Computed values

crystal & symmetry & system & theory & remark & net spin moment [Bohr magnetons per atom] \\
\hline
Eu$_{2}$CN$_{2}$Cl$_{2}$ & C2/m & - & PBEsol+SOC & - & 1.99 \\
Mn4RhCo3 & I4/mmm & (100) surface, 4.0 Å film & PBEsol+SOC & - & 2.75 \\
YCrO$_{4}$ & I4$_{1}$/amd & (110) facet, 5.0 Å film & GGA-PBEsol & - & 0.17 \\
Fe4Rh5Zn & P4/mmm & (110) surface, 4.2 Å film & GGA-PBEsol & - & 1.71 \\
TiMnSe$_{4}$ & C2/m & two-dimensional crystal, 1 layer & r2SCAN+rVV10 & - & 0.51 \\
PuB$_{12}$ & Fm$\bar{3}$m & (001) facet, 7.4 Å film & PBEsol+SOC & - & 0.33 \\
TiMnCrO$_{6}$ & P312 & - & r²SCAN & not the ground state & 0.56 \\
V$_{2}$AgO$_{6}$ & P$\bar{1}$ & (100) facet, 10.4 Å film & HISS & doubtful & 0.11 \\